{"formula": "Tl2SiSe3", "sg": "P-1, #2", "case": "neutral Se vacancy (site 1 of 3), 36-atom cell, from the pure elements", "xc": "optB86b-vdW", "remark": "doubtful: it includes the strain energy of another functional's geometry", "formation energy E_f [eV]": 1.91}
{"formula": "TaNb4VN6", "sg": "R3, #146", "case": "neutral Ta vacancy, 48-atom cell, from the pure elements", "xc": "PET-OMat-S (machine-learned potential)", "formation energy E_f [eV]": 1.88}